DFT results

According to ωB97M-V//ωB97X-D3(BJ), gaseous Ta(NEt2) (name: (diethylamido)tantalum) (remark: not checked against measurements; not a one-electron transition, so may not be a spectrum's first strong band) has an ionization energy without geometry relaxation of 6.62 eV.